DFT results

r2SCAN run on Ti2Ni (space group Fd-3m, No. 227), Ni-site Pt, 1 in every 8 substituted finished: lattice parameter a = 11.31 Å, average nearest-neighbor distance at the 12-coordinate dopant site = 2.758 Å, volume change per atom = 1.766 %
r2SCAN run on Y4CSeS2 (space group P2/m, No. 10) finished: lattice parameter a = 6.711 Å, unit-cell parameter b = 3.840 Å, c = 6.851 Å